First-principles data

stannite-type copper cobalt tin selenide, Hg-on-Cu substitution, site fraction 1/8
functional: DFT (PBEsol)
calculated gap between filled and empty levels: 0.000 eV

In7AlAs8 (space group Pmm2), neutral In vacancy (site 4 of 5), 32-atom cell
functional: DFT (LDA)
calculated gap between filled and empty levels: 0.000 eV

ordered In$_{0.5}$Ga$_{0.5}$Se$_{0.125}$Te$_{0.875}$ (space group #6), Ge-on-Ga substitution (site 2 of 4), site fraction 1/8
functional: r2SCAN+D3(BJ)
remark: doubtful: the moment doesn't fit the electron count, so bands are partly filled on this k-mesh
calculated gap between filled and empty levels: 0.000 eV

TiPdSi (space group Pnma), In substituting for Pd, 1 in 16
functional: hybrid DFT (HSE06)
calculated gap between filled and empty levels: 0.000 eV